formula	space group	case	method	remark	result
MoCoNi2Si5	I-4m2	(100) surface, 5.6 Å film	HISS	-	calculated band gap 0.00 eV
CaYPd4In2	P-6m2	-	r2SCAN+rVV10	-	mean density of states in a window of roughly ±0.4 eV centred on EF 0.470 states/eV per atom
RhLa3O7	Cmcm	-	LDA	doubtful: it includes the strain energy of another functional's geometry	formation enthalpy -2.97 eV per atom
CdHgTe2	P3m1	In substituting for Cd (site 3 of 3), 1 in 9	optB88-vdW	-	calculated ε(lowest unoccupied) − ε(highest occupied) 0.000 eV
Zn11Sr	I41/amd	-	optB88-vdW	-	mean density of states in a window of roughly ±0.4 eV centred on EF 0.190 states/eV per atom
(0 1 0)-oriented Ga3PAs2 surface	Cc	11.8 Å film	PBEsol	-	ionisation energy 5.01 eV
Ru2CuAl3	Cmmm	(010) surface, 12.5 Å film	BEEF-vdW	-	mean density of states in a window of roughly ±0.2 eV centred on EF 0.367 states/eV per atom
AlB2-type VB2	P6/mmm	neutral point defect Va_B, 24-atom cell, B-rich	rSCAN	doubtful: it includes the strain energy of another functional's geometry	ΔEf 0.96 eV
ZnSrO2	Cmcm	-	WC	-	direction-averaged hole mass mh (harmonic mean) 1.011 mₑ; highest Γ-point phonon frequency of the simulation cell 667.6 cm^-1
(1 0 0)-oriented Cu7Au3 surface	C2/m	6.6 Å film	HSE06	-	mean density of states in a window of roughly ±0.2 eV centred on EF 0.247 states/eV per atom
(0 0 1)-oriented ZnIr6Ti5 surface	Immm	18.5 Å film	PBEsol	-	mean density of states in a window of roughly ±0.2 eV centred on EF 0.792 states/eV per atom
VZrTe4	P2/m	freestanding sheet, 1 layer	TM	-	workfunction 4.98 eV
TiHf2GeO8	P2	neutral point defect v_Hf (site 2 of 2), 36-atom cell	HISS	-	calculated largest spacing between adjacent energy levels near the Fermi level 3.424 eV; calculated ε(lowest unoccupied) − ε(highest occupied) 3.424 eV; net spin magnetization integrated over the cell 4 μB; largest atomic spin magnetic moment 1.194 μB
(1 0 0)-oriented Sn2Pt surface	P21/c	12.1 Å film	r2SCAN	-	average nearest-neighbour interatomic distance 2.632 Å; extent of the slab's atomic coordinates along the surface normal 9.860 Å; shortest interatomic contact 2.601 Å
FeZr3	Cmcm	point defect Ru_Fe, 1 in 6	AM05	doubtful: it includes the strain energy of another functional's geometry	substitutional energy -0.36 eV
Ti3NbO8	Immm	neutral point defect v_O (site 2 of 3), 36-atom cell	PBEsol	-	mean density of states in a window of roughly ±0.4 eV centred on EF 0.527 states/eV per atom